At the rev-vdW-DF2 level, a free-standing 2D crystal of Nb$_2$Sn$_3$S$_{10}$ [C2/m] (2L) shows a cleavage energy of 0.41 J/m².